Simulation summary

At the r²SCAN ΔSCF on r²SCAN+rVV10 geometries level, a surface O atom (bonded to Zn, and to Si of the adsorbate; accepting an H bond from O; 0.7 Å above the adsorbate-free surface's top heavy atom) beside reacted SiMe3Cl (split into C3H9Si (on O) and Cl (on Zn)) on hydroxylated wurtzite ZnO(0001), with 5.6 bridging OH per nm² (coverage 0.92 per nm²) (remark: its lab check passed, but had no case like this; the slab has an unscreened polarization field; other products may be lower) shows a final-state (screening) part of the O 1s shift (relative to the substrate's own line) of 0.89 eV.